When bcc Li (initial structure: BCC) is calculated with PBE, the electronic DOS in a window of about ±0.4 eV centered on the Fermi energy is 0.480 states/eV per atom. We ran PBEsol on Al$_4$HfZrC$_5$ (space group R3m) ((0001)-plane biaxial strain: +1%) and found that its electronic DOS in a window of about ±0.4 eV centered on the Fermi energy is 0.167 states/eV per atom, its elastic strain energy is 3.393 meV per atom and its mean biaxial stress (tension positive) is 4.595 GPa. We ran PBEsol on AuVO$_2$ (space group R-3m) (ferromagnetic) and found that its electronic DOS in a window of about ±0.4 eV centered on the Fermi energy is 0.496 states/eV per atom, its degree of spin polarisation around E$_F$ is 55.78 % and its maximum local spin moment is 0.759 Bohr magnetons. We ran WC on AlWN$_2$ (space group P6$_3$/mmc) and found that its electronic DOS in a window of about ±0.4 eV centered on the Fermi energy is 0.314 states/eV per atom. When pyrite-type PtSb$_2$ (space group Pa-3) is calculated with PBEsol, the electronic DOS in a window of about ±0.4 eV centered on the Fermi energy is 0.176 states/eV per atom, the G$_{Hill}$ is 61.69 GPa, the Young's modulus E in the Hill approximation is 158.3 GPa, the C$_{11}$ is 235.6 GPa, the C$_{12}$ is 64.32 GPa and the C$_{44}$ is 49.41 GPa. In experiments on PtSb2 (Pa-3), the C11 is 260 GPa (pyrite, single crystal, 298 K, ultrasonic pulse-echo), the C12 is 68 GPa (pyrite, single crystal, 298 K, ultrasonic pulse-echo) and the C44 is 59 GPa (pyrite, single crystal, 298 K, ultrasonic pulse-echo). When TiTaNb5N7 (space group I4mm) (at 2 GPa) is calculated with PBEsol, the electronic DOS in a window of about ±0.4 eV centered on the Fermi energy is 0.444 states/eV per atom. When PtAu (space group P4/mmm) is calculated with PBE (remark: doubtful), the electronic DOS in a window of about ±0.4 eV centered on the Fermi energy is 0.797 states/eV per atom. When Ni$_3$GeSi$_2$ (space group P2$_1$/m) ((001)-plane biaxial strain: +2%) is calculated with LDA, the electronic DOS in a window of about ±0.4 eV centered on the Fermi energy is 0.309 states/eV per atom.